Calculated properties

Task: estimate the DFT (r2SCAN) result for the (0001) surface of PtAg2F (R3m) (slab: large).
Answer: ΔE_H2O* (r2SCAN) -1.14 eV, ΔE_NH3* (r2SCAN) -1.63 eV and r2SCAN adsorption energy difference (H2O minus NH3) 0.49 eV

Task: estimate the r²SCAN+rVV10 result for V2W8Mo2O35 (P-1).
Answer: density 6.17 g/cc, ΔE vs. competing phases 28 meV/atom and E_coh 6.31 eV atom⁻¹

Q: What does DFT (r2SCAN) give for the (110) surface of CrIn34Mg4N40Sn (Pm, no. 6) (no spin)?
A: The E_surf is 1.51 J/m^2.

Task: estimate the DFT (r2SCAN) result for Cu12Ga3Rh (P4/mmm, no. 123).
Answer: cell volume per atom 12.1 Å3/atom